Computed values

aluminum monotelluride (P6<sub>3</sub>/mmc)
functional: HSE06+D3
magnetic moment: 0.00 μB/atom